DFT results

Q: What does PET-OMAD-S (machine-learned potential) give for cubic copper titanium tungsten selenide Cu6TiWSe8 (F-43m, #216)?
A: The heat of formation is -0.4 eV/atom.

Q: What does PET-OMat-S (machine-learned potential) give for tetragonal W-Mn compound W5Mn3 (P4/mmm, #123)?
A: The heat of formation is 0.1 eV/atom.

Task: estimate the LAK result for Ag2AlGaS4 (I-42m) (remark: doubtful: it includes the strain energy of another functional's geometry).
Answer: heat of formation -0.8 eV/atom

Task: estimate the GGA-PBEsol result for monoclinic BaO6Sb2Sr (Cm, #8).
Answer: heat of formation -2.1 eV/atom

Task: estimate the r²SCAN result for monoclinic Al2As2Ga2InSb3 (Cm, #8).
Answer: heat of formation -0.3 eV/atom

Q: What does mBEEF give for hexagonal lanthanum gold antimonide LaAuSb (P6_3/mmc, #194) (remark: doubtful: it includes the strain energy of another functional's geometry)?
A: The heat of formation is -1.2 eV/atom.

Task: estimate the r²SCAN result for LiScZrCoCu2Al3 (Pm).
Answer: heat of formation -0.3 eV/atom

Task: estimate the LDA result for tetragonal Sc-Ti-Mn compound ScTiMn4 (P4/mmm, #123) (remark: doubtful: it includes the strain energy of another functional's geometry).
Answer: heat of formation -0.1 eV/atom